Boltzmann equation in r²SCAN predicts that Cs4Zn7Ga3Sb13 [No. 161] (temperature: 300) has a directionally averaged lattice thermal conductivity κL at 300 K from the r2SCAN phonon BTE of 1.25 W/m·K, a lattice thermal conductivity along the least conductive direction at 300 K (BTE, r2SCAN) of 1.25 W/m·K, a ratio of κL in the most conductive direction to that in the least conductive at 300 K (Boltzmann transport, r²SCAN) of 1.00, a mean phonon Γ/ω (r2SCAN, 300 K) of 1.3 % and a r2SCAN coherence fraction κC/(κP + κC) at 300 K of 11 %. r²SCAN+rVV10 gives the (001) surface of Cu2Se (copper(I) selenide) [No. 96] (remark: perhaps lowered by a distortion) a γ_surf of 0.47 J/m^2. time-dependent LDA predicts that Re6OsIr [No. 187] has a position of the main maximum of −Im(1/ε) in TD-DFT of 29.3 eV. r2SCAN predicts that NaSrCa2Nb4O12 [No. 6] has a bulk modulus B0 of 169 GPa. r2SCAN gives Ca5P8 [No. 12] a net magnetic moment μ of 0.00 μ_B/atom. r2SCAN predicts that the Cs2KGaOS2(11-1) surface [No. 14] has a γ_surf of 0.27 J/m^2. r²SCAN+rVV10 predicts that GaIrSe3 [No. 62] has a V/N of 23.9 A^3/atom. r²SCAN's bands fitted to HSE06's (with spin-orbit coupling) gives LiHfPdIn [F-43m] (temperature: 600, bands: hse06, carriers: holes, doping: 19) an Eg used (HSE06+SOC) of 0.74 eV. As measured, Cu2CdSnS4 (I-42m) has a band gap of 1.4 eV (tetragonal). r²SCAN+rVV10 predicts that stannite Cu2CdSnS4 [I-42m] has a theoretical direct gap Eg^dir of 0.28 eV. r2SCAN predicts that TaNb5InSb [No. 99] has a bulk modulus B0 of 162 GPa. r2SCAN gives Ta8MoGa2Ge [No. 66] a net magnetic moment μ of 0.00 μ_B/atom. r²SCAN+rVV10 gives the ThTe2S(061) surface [No. 63] (remark: perhaps lowered by a distortion) a γ_surf of 0.26 J/m^2. r²SCAN+rVV10 gives Li2CdTe2 [No. 156] a theoretical E_gap of 1.65 eV. HSE06 with spin-orbit coupling where it matters, over all directions gives GeTe2 (germanium ditelluride) [No. 122] a me* of 0.44 m₀. r²SCAN+rVV10, for the best-conducting or the mean polarisation predicts that Sr7LaSi16 [Cmmm] has a lowest plasmon excitation energy (polarization-averaged or polarized along the best-conducting direction) of 13.59 eV. r2SCAN predicts that Zr2BS [No. 166] has a mass density of 5.68 g/cm^3, a ΔE vs. competing phases of 23 meV atom⁻¹, an atomisation energy per atom of 6.49 eV atom⁻¹ and a DOS at the Fermi level of 0.31 per eV per atom. r2SCAN gives Ti5O8 [No. 8] a mass density of 4.45 g/cm^3, a ΔE vs. competing phases of 49 meV atom⁻¹, an atomisation energy per atom of 6.71 eV atom⁻¹ and a DOS at the Fermi level of 0.15 per eV per atom. r2SCAN predicts that SrIn2N2 [R-3m] has a mass density of 6.51 g/cm^3 and an atomisation energy per atom of 3.69 eV atom⁻¹. r2SCAN predicts that K3Pb5ThF17 [No. 6] has a V/N of 16.3 A^3/atom. r2SCAN predicts that AgSe [No. 216] (wavelength: 633, thickness: 10) has a CIE a* of -8, a b* of 42, a CIELAB chroma of 43, a solar-weighted absorptance of a planar surface of 28 %, a daylight transmittance at a film thickness of 10 nm of 86 % and a bandwidth of hyperbolic dispersion of 0.00 eV. r2SCAN gives LuSc2TcC4 [No. 71] a V/N of 12.1 A^3/atom. r2SCAN gives Zn3SiO5 [No. 4] a static εr of 6.8. HSE06 with independent particles, at long wavelengths gives delafossite copper scandium oxide [No. 166] (wavelength: 193) a n(0) (HSE06, IPA) of 2.09 and a HSE06 independent-particle birefringence in the long-wavelength limit of 0.154. r2SCAN gives Ti6Sn2C [No. 164] (remark: the magnetic order is undecided) a net magnetic moment μ of 0.00 μ_B/atom.